Simulation summary

We ran r2SCAN meta-GGA on BaPdP2 in Cmcm and found that its width of hyperbolic range is 0.00 eV and its mean interband ε2 from 800 to 2500 nm is 24. When Na2ZnSiO4 in Pna21 is calculated with r2SCAN meta-GGA, the electron density of states mass is 0.44 m_e, the effective density of conduction states at 300 K is 7.3e+18 per cm³, the distance to the next conduction band is 1.62 eV, the hole mass is 6.2 m_e, the hole density of states mass is 9.7 m_e and the effective density of valence states at 300 K is 7.6e+20 per cm³. We ran r²SCAN+U on NiH2F6 in C2/c and found that its magnetic moment is 0.00 μB per atom. We ran r²SCAN+rVV10 on C12H18N2O2 in P21/c and found that its nearest neighbours (C–H) is 1.09 Å, its nearest neighbours (C–O) is 1.23 Å and its nearest neighbours (C–N) is 1.34 Å.